Calculated properties

## elementary step C<sub>2</sub>H<sub>2</sub>_ad → 2 CH_ad on Rh(111) with a C precoverage of 4.0 × 10¹⁴ atoms/cm², lateral cell area: 1.01 nm²
RPBE//rev-vdW-DF2 results
remark: the barrier may be far too high, as the top wasn't joined to the reactant; any barrier to entering the layer is left out; no saddle, as the path falls straight to the products
energy of the highest point on the proposed path relative to the gas-phase reactant: -1.05 eV